Simulation summary

At the DFT (r2SCAN) level, rock-salt lithium chloride (+1% uniaxial deformation along [111]) (remark: doubtful) shows a lowest optical phonon at the zone centre (negative if imaginary) of 191.4 cm⁻¹.